First-principles data

1. OH⁺ + Si(OH) + 2e⁻ fragmentation channel of gas-phase Si(OH)2 under electron impact: ωB97M-V//ωB97X-D3(BJ) (remark: not checked against measurements) 0 K thermochemical threshold energy 18.39 eV
2. the gas-phase dissociative ionization e⁻ + chd → C6H7⁺ (SMILES [CH]1C=CC=CC1) + H + 2 e⁻, parent molecule: 1,3-cyclohexadiene: PBE0-D3(BJ)//ωB97X-D3(BJ) 0 K thermochemical threshold energy 9.71 eV
3. gas-phase dissociative electron attachment e⁻ + InMe2(OMe) → InMe2⁻ + OCH3: CCSD(T)//ωB97X-D3(BJ) (remark: not checked against measurements) 0 K thermochemical threshold energy 2.16 eV
4. the gas-phase dissociative electron attachment e⁻ + AsCl → As⁻ + Cl: PBE0-D3(BJ)//ωB97X-D3(BJ) (remark: not checked against measurements) 0 K thermochemical threshold energy 2.44 eV
5. gas-phase dissociative electron attachment e⁻ + AlCpMe2 → AlCpMe + CH3⁻: r2SCAN-D4//ωB97X-D3(BJ) (remark: not checked against measurements) 0 K thermochemical threshold energy 3.15 eV
6. gas-phase EI fragmentation TiCl2(NH2) + e⁻ → [TiCl(NH2)]⁺ + Cl + 2e⁻: ωB97M-V//ωB97X-D3(BJ) (remark: not checked against measurements) 0 K thermochemical threshold energy 11.96 eV
7. gas-phase dissociative electron attachment e⁻ + Sn(OH)(Me-amd) → Sn(OH) + Me-amd⁻, Me-amd: N,N'-dimethylacetamidinato: ωB97M-V//ωB97X-D3(BJ) (remark: not checked against measurements) 0 K thermochemical threshold energy 1.80 eV
8. the gas-phase ion-pair formation e⁻ + MnH(CO)3 → Mn(CO)3⁺ + H⁻ + e⁻: r2SCAN-D4//ωB97X-D3(BJ) (remark: not checked against measurements; a ground state's spin is unsure) 0 K thermochemical threshold energy 9.08 eV